Computed values

Within HSE06, a pair made of an oxygen vacancy and substitutional lanthanum on the hafnium site in m-HfO2 (on the O site with 3 Hf neighbours at a mean 2.08 Å, net spin 0 μB at charge -1 and 1 μB at charge -2) (remark: from an extrapolated curve; such values missed their lab check) is found to have an energy released on relaxing charge state -2 from the equilibrium geometry of charge state -1 to its own of 0.73 eV and a Huang–Rhys factor in charge state -2, starting from the geometry of charge state -1 of 18.